Simulation summary

Calculations on pseudomorphic Zn on Rh(100) with r2SCAN+rVV10 yield a biaxial misfit strain (positive if stretched) (against fcc (100) at the same volume per atom) of -1.5 %. With harmonic transition-state theory on RPBE//rev-vdW-DF2, we obtain for the elementary step CH3CO* + * → CH3C* + O* on Mo(111) a log10 of the forward rate constant in s⁻¹ (200 °C) of 6.7, a log10 of the forward rate constant in s⁻¹ (300 °C) of 7.8, a log10 of the forward rate constant in s⁻¹ (400 °C) of 8.6 and a log10 of the backward rate constant in s⁻¹ (300 °C, per site at unit coverages) of -0.6. Calculations on the gas-phase reaction OCHNCO → NHCO + CO with r2SCAN+rVV10//PBE0-D3(BJ) (remark: the same calculation in ωB97M-V missed its lab check on main-group barriers) yield an activation enthalpy at 298 K (one step) of 219.9 kJ/mol. Calculations on the reaction AlH2(N(CH3)3)* → AlH2* + N(CH3)3* on Al-terminated γ-TiAl(110) with rev-vdW-DF2 yield a Al-N distance in the transition state (breaking bond) of 3.04 Å, a magnitude of the transition state's imaginary frequency (rigid slab) of 46 cm-1, a net Bader charge on the adsorbate in the transition state of -0.62 e and a zero-point correction to the forward barrier of -0.05 eV. Calculations on an O atom (bonded to 3 In and 1 Ga at 2.14 to 2.22 Å) in melt-quenched amorphous InGaZnO4 (quench rate 270 K/ps) (no defects, quench #5) with DFT-r2SCAN (remark: such values missed their lab check; a learned potential made the glass; the sign means little, as η is near 1) yield a quadrupole coupling C_Q of ¹⁷O of 1.31 MHz and a field-gradient asymmetry η of 1. Calculations on an O atom (bonded to 1 In and 2 Ga at 1.80 to 2.16 Å) in a-In–Ga–Zn–O with cation ratio In:Ga:Zn = 1:1:2 (no defects, quench #3) with LAK on r2SCAN geometries (remark: such values missed their lab check; a learned potential made the glass) yield a quadrupole coupling C_Q of ¹⁷O of 4.24 MHz. Calculations on a polar o-phase (Pca21) HfO2 (001) film with 4 layers of metal ions and vacuum on both sides (top and bottom surfaces each with 2 adsorbed H2O per 26 Å² cell, polar direction c) with r2SCAN+rVV10 (remark: not checked against measurements; it may have no barrier to the lower form; only metastable) yield a mean cation Bader charge in cation layer 1 (counted from the polarization's positive face) of 2.66 e, a mean cation Bader charge in cation layer 2 (counted from the polarization's positive face) of 2.66 e, a mean cation Bader charge in cation layer 3 (counted from the polarization's positive face) of 2.67 e and a mean cation Bader charge in cation layer 4 (counted from the polarization's positive face) of 2.68 e. Calculations on the reaction O-WCl4* + AlHMe2 → O-WHCl3* + AlMe2Cl (ligand swap with a co-reactant; following O-H* + WCl5 → O-WCl4* + HCl; the grafted W is bonded to one O and one OH of the surface) on α-cristobalite SiO2(101) surface with a single-silanol density of 4.9 nm⁻² (1.63 nm² simulation cell) with r2SCAN+rVV10 yield a length of the new W-H bond in the product of 1.67 Å. Calculations on Ga_N in wurtzite GaN in P63mc, hexagonal (charge +2, spin 1, about C3v symmetry, nucleus: Ga with 4 N at 1.92 to 1.95 Å, 5.01 Å from the atom with the most spin, mean of 6 alike) with r2SCAN on HSE06 geometries (remark: the isotropic part lacks core polarization; in a test radical the isotropic part was over 25% off the all-electron value) yield an isotropic ⁶⁹Ga hyperfine coupling a of 15.8 MHz and an axial ⁶⁹Ga hyperfine coupling b (A∥ = a + 2b) of 2.02 MHz. With r2SCAN on HSE06 geometries, we obtain for V_O in alpha-quartz GeO2 (charge +1, spin 1/2, about C1 symmetry, nucleus: O with 2 Ge at 1.74 to 1.77 Å, 1.77 Å from the atom with the most spin, the higher in isotropic coupling's size of 2 such) (remark: this charge is never the stable one) a quadrupole coupling eQVzz/h of ¹⁷O of -7.77 MHz and a net spin on the atom (in its Voronoi cell) of 0.083 electrons. With DFT-PBEsol, we obtain for a (111) superlattice of perovskite SrTiO3 and CaTiO3 (1 and 3 cation planes in turn, stress-free, space group P21, pseudocubic axes a ≤ b ≤ c) (remark: not checked against measurements; functionals disagree on how polar it is; the cell is polar, so this may be a frozen ferroelectric's response; omits the quantum motion that keeps real SrTiO3 non-polar) an ionic polarization from formal charges of 7.6 μC/cm². With PBEsol on HSE06 geometries, we obtain for C on Si's site in β-Si3N4 in P63/m (charge -3, spin 1/2, about C1 symmetry, nucleus: Si with 4 N at 1.71 to 2.13 Å and 1 C at 1.94 Å, 1.94 Å from the atom with the most spin) (remark: this charge is never the stable one) a net spin on the atom (in its Voronoi cell) of 0.000 electrons. Calculations on the mean line of the regular Al atoms 3 to 5.5 Å from the metal in the amorphous Al2O3 in a stack of amorphous Al2O3 between W(110) electrodes with r2SCAN ΔSCF (remark: one small model of the interface; the stack has a lower, rebuilt form; the oxide's binding energies are probably too high) yield a core-level Al 2p binding energy (from the Fermi level, calibrated to one measured line) of 75.48 eV. Calculations on the reaction Si-O + HBr → Si-Br + H-O of one molecule with one Si-O bond in organosilicate glass (SiCOH) with two methyl groups to three Si (modelled as Si27C18O45H54) (at one 1.65 Å bond picked for a low transition state, with the attacked Si bonded to 3 O and 1 C, and the leaving O to 2 Si at an angle of 127° to the bond) with r2SCAN on r2SCAN+rVV10 geometries (remark: barely checked against measurements; the glass is a bond-switching model; probably about 0.2 eV too low, to judge by coupled cluster on molecules) yield a transition-state energy (relative to the free gas and the empty glass) of 1.01 eV and an activation barrier (from the molecule's lowest state beside the bond) of 0.86 eV. Calculations on the reaction Si-O + H2O → Si-OH + H-O of one molecule with one Si-O bond in ZrSiO4 with an amorphous structure (for cleavage of an individual 1.64 Å Si–O bond chosen for a low-lying transition state, target Si bearing 4 O, departing O shared by 1 Si and 2 Zr at 100° and 137° to that bond) with r2SCAN+rVV10 (remark: a learned potential made the glass; the highest of 2 saddles; the attacked bond doesn't fully break) yield a calculated gap of the cell at Γ (at the transition state) of 4.09 eV. Calculations on an O atom (bonded to 1 Ga and 2 Zn at 1.79 to 1.94 Å) in a-In–Ga–Zn–O with cation ratio In:Ga:Zn = 1:1:4 (no defects, quench #1) with r2SCAN with semicore states (remark: such values missed their lab check; a learned potential made the glass) yield a quadrupole coupling C_Q of ¹⁷O of 5.26 MHz.